Computed values

* Hf3Zr3O10Se2 [No. 7]: r²SCAN+rVV10, from the elastic constants polycrystalline longitudinal sound velocity 6.18 km s⁻¹, shear-wave speed in the polycrystal 3.45 km s⁻¹, Debye temperature θD calculated from elastic constants 491 K
* Li3Hf9N11 [No. 10]: r²SCAN, from the elastic constants polycrystalline longitudinal sound velocity 6.15 km s⁻¹, shear-wave speed in the polycrystal 3.78 km s⁻¹, Debye temperature θD calculated from elastic constants 555 K
* Sr23CePoTe7O48 [No. 2]: r²SCAN, from the elastic constants polycrystalline longitudinal sound velocity 5.73 km s⁻¹, shear-wave speed in the polycrystal 3.08 km s⁻¹, Debye temperature θD calculated from elastic constants 413 K
* La2Th [I4/mmm]: r²SCAN+rVV10, from the elastic constants polycrystalline longitudinal sound velocity 2.77 km s⁻¹, shear-wave speed in the polycrystal 1.63 km s⁻¹, Debye temperature θD calculated from elastic constants 164 K
* In4AlN5 [No. 8]: r²SCAN, from the elastic constants polycrystalline longitudinal sound velocity 6.11 km s⁻¹, shear-wave speed in the polycrystal 3.20 km s⁻¹, Debye temperature θD calculated from elastic constants 435 K
* Pt3Rh6Se16 [P2/m]: r²SCAN+rVV10, from the elastic constants polycrystalline longitudinal sound velocity 3.80 km s⁻¹, shear-wave speed in the polycrystal 2.05 km s⁻¹, Debye temperature θD calculated from elastic constants 246 K
* CuNbO3 [No. 2]: r²SCAN, from the elastic constants polycrystalline longitudinal sound velocity 4.77 km s⁻¹, shear-wave speed in the polycrystal 2.27 km s⁻¹, Debye temperature θD calculated from elastic constants 287 K
* Zn14AuHf13O42 [No. 1]: r²SCAN, from the elastic constants polycrystalline longitudinal sound velocity 5.84 km s⁻¹, shear-wave speed in the polycrystal 3.08 km s⁻¹, Debye temperature θD calculated from elastic constants 454 K
* Sr16AcBi7Sc7PaO48 [No. 2]: r²SCAN, from the elastic constants polycrystalline longitudinal sound velocity 5.95 km s⁻¹, shear-wave speed in the polycrystal 3.30 km s⁻¹, Debye temperature θD calculated from elastic constants 452 K
* orthorhombic antiperovskite Ba3SiO: r²SCAN+rVV10, from the elastic constants polycrystalline longitudinal sound velocity 3.84 km s⁻¹, shear-wave speed in the polycrystal 2.15 km s⁻¹, Debye temperature θD calculated from elastic constants 229 K
* PbZn6Pd7F42 [R-3]: r²SCAN, from the elastic constants polycrystalline longitudinal sound velocity 3.74 km s⁻¹, shear-wave speed in the polycrystal 2.21 km s⁻¹, Debye temperature θD calculated from elastic constants 299 K
* Cs20Li2Cu8TiNb8MoTe40 [No. 5]: r²SCAN, from the elastic constants polycrystalline longitudinal sound velocity 2.10 km s⁻¹, shear-wave speed in the polycrystal 1.07 km s⁻¹, Debye temperature θD calculated from elastic constants 97 K
* CsSc16Te20 [No. 187]: r²SCAN+rVV10, from the elastic constants polycrystalline longitudinal sound velocity 2.86 km s⁻¹, shear-wave speed in the polycrystal 1.58 km s⁻¹, Debye temperature θD calculated from elastic constants 152 K
* RbHf3TiN5 [P21/m]: r²SCAN, from the elastic constants polycrystalline longitudinal sound velocity 5.74 km s⁻¹, shear-wave speed in the polycrystal 3.31 km s⁻¹, Debye temperature θD calculated from elastic constants 461 K
* Ba3HfSnSe4S3 [No. 173]: r²SCAN+rVV10, from the elastic constants polycrystalline longitudinal sound velocity 3.18 km s⁻¹, shear-wave speed in the polycrystal 1.75 km s⁻¹, Debye temperature θD calculated from elastic constants 185 K
* WPt3 [No. 8]: r²SCAN, from the elastic constants polycrystalline longitudinal sound velocity 4.74 km s⁻¹, shear-wave speed in the polycrystal 2.47 km s⁻¹, Debye temperature θD calculated from elastic constants 330 K
* Bi2CuO4 [P4/ncc]: r²SCAN+U, from the elastic constants polycrystalline longitudinal sound velocity 3.39 km s⁻¹, shear-wave speed in the polycrystal 1.80 km s⁻¹, Debye temperature θD calculated from elastic constants 235 K
* Sc5Hf6N12 [C2/m]: r²SCAN, from the elastic constants polycrystalline longitudinal sound velocity 7.20 km s⁻¹, shear-wave speed in the polycrystal 4.37 km s⁻¹, Debye temperature θD calculated from elastic constants 631 K